CaBi₂S₄ [R-3m], sheet, 1-layer | r2SCAN+D3(BJ) | cleavage energy 0.3 J/m²